Crystal  System  Functional  Remark  Thermodynamically stable charge state for all Fermi levels in the Al₀.₂₅Ga₀.₇₅N gap [e]
Si dangling bond (backed by three N) after H addition, near the interface of Si₃N₄ on the polar faces of Al₀.₂₅Ga₀.₇₅N  Si₃N₄/Al₀.₂₅Ga₀.₇₅N interface #2 (N-polar, (0001̄)), 5.1 Å on the amorphous Si₃N₄ side  hybrid DFT (HSE06)  one site in one model; shallow levels aren't counted; a lower structure may be missing; a form with H as a separate proton is probably lower  0.00